Q: What does r2SCAN-L give for a neutral Nb-on-Ta antisite in TiTaNbIr (F-43m) (32-atom cell)?
A: The density of states within about 0.4 eV of the Fermi level is 0.818 states/eV per atom.